Computed values

compound; symmetry; method; net magnetization [μB per atom]
RhNiMg4; No. 123; r2SCAN; 0.00